- hexagonal Pd$_{2}$Ge, relaxed using the r2SCAN functional: HSE06 + Boltzmann transport with a constant mean free path (remark: the same calculation in r2SCAN missed its lab check; the mean Hall coefficient's sign depends on the scattering that is assumed) normal Hall coefficient at 295 K (low field along a, negative for n-type conduction) 4.92 ×10⁻¹⁰ m³/C, ordinary part of the weak-field Hall coefficient at 295 K for H//c (R$_{H}$ < 0 if electron-like) -4.01 ×10⁻¹⁰ m³/C, ordinary Hall effect (OHE) coefficient averaged over orientations at 295 K (weak field, negative for electrons) 1.95 ×10⁻¹⁰ m³/C
- Mg$_{2}$Ir$_{5}$AlB$_{2}$ (P4/mbm, No. 127), relaxed using the r2SCAN functional: HSE06 + Boltzmann transport with a constant mean free path (remark: the same calculation in r2SCAN missed its lab check; a component's sign depends on the scattering that is assumed; so anisotropic that a polycrystal's value can lie far from the mean) normal Hall coefficient at 295 K (low field along a, negative for n-type conduction) 3.53 ×10⁻¹⁰ m³/C, ordinary part of the weak-field Hall coefficient at 295 K for H//c (R$_{H}$ < 0 if electron-like) 0.687 ×10⁻¹⁰ m³/C, ordinary Hall effect (OHE) coefficient averaged over orientations at 295 K (weak field, negative for electrons) 2.58 ×10⁻¹⁰ m³/C
- MnP-type IrSi (Pnma), r2SCAN structure, axes b < a < c: PBEsol + Boltzmann transport with a constant mean free path (remark: the same calculation in r2SCAN missed its lab check; the lattice has imaginary phonons at 295 K in one or more functionals; so anisotropic that a polycrystal's value can lie far from the mean) normal Hall coefficient at 295 K (low field along a, negative for n-type conduction) 5.75 ×10⁻¹⁰ m³/C, ordinary Hall coefficient for B ∥ b and ω$_{cτ}$ ≪ 1 at 295 K (R$_{H}$ < 0 for electrons) 7.43 ×10⁻¹⁰ m³/C, ordinary part of the weak-field Hall coefficient at 295 K for H//c (R$_{H}$ < 0 if electron-like) 3.96 ×10⁻¹⁰ m³/C, ordinary Hall effect (OHE) coefficient averaged over orientations at 295 K (weak field, negative for electrons) 5.71 ×10⁻¹⁰ m³/C
- SrNi$_{5}$P$_{3}$ (Cmcm, No. 63), r2SCAN cell and atomic positions, with b > c > a: HSE06 + Boltzmann transport with a constant mean free path (remark: the same calculation in r2SCAN missed its lab check; a component's sign depends on the scattering that is assumed) normal Hall coefficient at 295 K (low field along a, negative for n-type conduction) 1.85 ×10⁻¹⁰ m³/C, ordinary Hall coefficient for B ∥ b and ω$_{cτ}$ ≪ 1 at 295 K (R$_{H}$ < 0 for electrons) -0.293 ×10⁻¹⁰ m³/C, ordinary part of the weak-field Hall coefficient at 295 K for H//c (R$_{H}$ < 0 if electron-like) 2.81 ×10⁻¹⁰ m³/C, ordinary Hall effect (OHE) coefficient averaged over orientations at 295 K (weak field, negative for electrons) 1.45 ×10⁻¹⁰ m³/C
- CaGaGe (P6$_{3}$/mmc, No. 194), relaxed using the r2SCAN functional: r2SCAN + Boltzmann transport with a constant relaxation time (remark: this method missed its lab check on Hall coefficients for a constant mean free path; the mean Hall coefficient's sign depends on the scattering that is assumed; so anisotropic that a polycrystal's value can lie far from the mean) normal Hall coefficient at 295 K (low field along a, negative for n-type conduction) 0.684 ×10⁻¹⁰ m³/C, ordinary part of the weak-field Hall coefficient at 295 K for H//c (R$_{H}$ < 0 if electron-like) 19.5 ×10⁻¹⁰ m³/C, ordinary Hall effect (OHE) coefficient averaged over orientations at 295 K (weak field, negative for electrons) 6.95 ×10⁻¹⁰ m³/C
- alpha-NiAs$_{2}$, r2SCAN-relaxed structure, a < b < c: r2SCAN + Boltzmann transport with a constant relaxation time (remark: this method missed its lab check on Hall coefficients for a constant mean free path; a component's sign depends on the scattering that is assumed) normal Hall coefficient at 295 K (low field along a, negative for n-type conduction) -17.1 ×10⁻¹⁰ m³/C, ordinary Hall coefficient for B ∥ b and ω$_{cτ}$ ≪ 1 at 295 K (R$_{H}$ < 0 for electrons) -5.43 ×10⁻¹⁰ m³/C, ordinary part of the weak-field Hall coefficient at 295 K for H//c (R$_{H}$ < 0 if electron-like) -3.76 ×10⁻¹⁰ m³/C, ordinary Hall effect (OHE) coefficient averaged over orientations at 295 K (weak field, negative for electrons) -8.76 ×10⁻¹⁰ m³/C
- PdP$_{3}$ (Im$\bar{3}$, No. 204), relaxed using the r2SCAN functional: HSE06 + Boltzmann transport with a constant relaxation time (remark: the same calculation in r2SCAN missed its lab check on Hall coefficients for a constant mean free path) ordinary low-field Hall coefficient R$_{H}$ at 295 K (negative for electrons) 4.79 ×10⁻¹⁰ m³/C
- ScCu$_{2}$Si$_{2}$ (I4/mmm, No. 139), relaxed using the r2SCAN functional: LAK + Boltzmann transport with a constant mean free path (remark: the same calculation in r2SCAN missed its lab check) normal Hall coefficient at 295 K (low field along a, negative for n-type conduction) 1.91 ×10⁻¹⁰ m³/C, ordinary part of the weak-field Hall coefficient at 295 K for H//c (R$_{H}$ < 0 if electron-like) 1.04 ×10⁻¹⁰ m³/C, ordinary Hall effect (OHE) coefficient averaged over orientations at 295 K (weak field, negative for electrons) 1.62 ×10⁻¹⁰ m³/C
- LaAu$_{2}$Si$_{2}$ (I4/mmm, No. 139), relaxed using the r2SCAN functional: PBEsol + Boltzmann transport with a constant relaxation time (remark: the same calculation in r2SCAN missed its lab check on Hall coefficients for a constant mean free path) normal Hall coefficient at 295 K (low field along a, negative for n-type conduction) 2.84 ×10⁻¹⁰ m³/C, ordinary part of the weak-field Hall coefficient at 295 K for H//c (R$_{H}$ < 0 if electron-like) 0.839 ×10⁻¹⁰ m³/C, ordinary Hall effect (OHE) coefficient averaged over orientations at 295 K (weak field, negative for electrons) 2.17 ×10⁻¹⁰ m³/C
- Zr$_{5}$CuSn$_{3}$ (P6$_{3}$/mcm, No. 193), relaxed using the r2SCAN functional: r2SCAN + Boltzmann transport with a constant mean free path (remark: this method missed its lab check; a component's sign depends on the scattering that is assumed; may not be converged; the bands' parts of the mean Hall coefficient nearly cancel, so unequal scattering could change even its sign; so anisotropic that a polycrystal's value can lie far from the mean) normal Hall coefficient at 295 K (low field along a, negative for n-type conduction) 0.497 ×10⁻¹⁰ m³/C, ordinary part of the weak-field Hall coefficient at 295 K for H//c (R$_{H}$ < 0 if electron-like) 3.27 ×10⁻¹⁰ m³/C, ordinary Hall effect (OHE) coefficient averaged over orientations at 295 K (weak field, negative for electrons) 1.42 ×10⁻¹⁰ m³/C
- L21 ScNi$_{2}$Sn: PBEsol + Boltzmann transport with electron-phonon scattering (remark: the same calculation in r2SCAN missed its lab check on Hall coefficients for a constant mean free path) ordinary low-field Hall coefficient R$_{H}$ at 295 K (negative for electrons) 4.49 ×10⁻¹⁰ m³/C, phonon-limited Hall mobility μ$_{H}$ at 295 K 11 cm²/(V s)
- Zr$_{2}$SnC MAX phase, relaxed using the r2SCAN functional: r2SCAN + Boltzmann transport with a constant mean free path (remark: this method missed its lab check; a component's sign depends on the scattering that is assumed) normal Hall coefficient at 295 K (low field along a, negative for n-type conduction) -1.89 ×10⁻¹⁰ m³/C, ordinary part of the weak-field Hall coefficient at 295 K for H//c (R$_{H}$ < 0 if electron-like) -1.46 ×10⁻¹⁰ m³/C, ordinary Hall effect (OHE) coefficient averaged over orientations at 295 K (weak field, negative for electrons) -1.75 ×10⁻¹⁰ m³/C
- CsCl-type TiBe: PBEsol + Boltzmann transport with electron-phonon scattering (remark: the same calculation in r2SCAN missed its lab check on Hall coefficients for a constant mean free path) ordinary low-field Hall coefficient R$_{H}$ at 295 K (negative for electrons) 17.5 ×10⁻¹⁰ m³/C, phonon-limited Hall mobility μ$_{H}$ at 295 K 75 cm²/(V s)
- SrPdGe3 (I4mm), r2SCAN structure: PBEsol + Boltzmann transport with a constant relaxation time (remark: the same calculation in r2SCAN missed its lab check on Hall coefficients for a constant mean free path; a component's sign depends on the scattering that is assumed) normal Hall coefficient at 295 K (low field along a, negative for n-type conduction) 1.67 ×10⁻¹⁰ m³/C, ordinary part of the weak-field Hall coefficient at 295 K for H//c (R$_{H}$ < 0 if electron-like) 3.60 ×10⁻¹⁰ m³/C, ordinary Hall effect (OHE) coefficient averaged over orientations at 295 K (weak field, negative for electrons) 2.31 ×10⁻¹⁰ m³/C
- Zr$_{2}$Ni$_{7}$ (C2/m, No. 12), r2SCAN cell and atomic positions, with b > c > a: r2SCAN + Boltzmann transport with a constant relaxation time (remark: this method missed its lab check on Hall coefficients for a constant mean free path) ordinary Hall effect (OHE) coefficient averaged over orientations at 295 K (weak field, negative for electrons) 2.32 ×10⁻¹⁰ m³/C
- CaRhIn (Pnma, No. 62), r²SCAN meta-GGA geometry, axes labelled c, a, b from longest to shortest: LAK + Boltzmann transport with a constant mean free path (remark: the same calculation in r2SCAN missed its lab check; a component's sign depends on the scattering that is assumed) normal Hall coefficient at 295 K (low field along a, negative for n-type conduction) -1.43 ×10⁻¹⁰ m³/C, ordinary Hall coefficient for B ∥ b and ω$_{cτ}$ ≪ 1 at 295 K (R$_{H}$ < 0 for electrons) -6.57 ×10⁻¹⁰ m³/C, ordinary part of the weak-field Hall coefficient at 295 K for H//c (R$_{H}$ < 0 if electron-like) -0.971 ×10⁻¹⁰ m³/C, ordinary Hall effect (OHE) coefficient averaged over orientations at 295 K (weak field, negative for electrons) -2.99 ×10⁻¹⁰ m³/C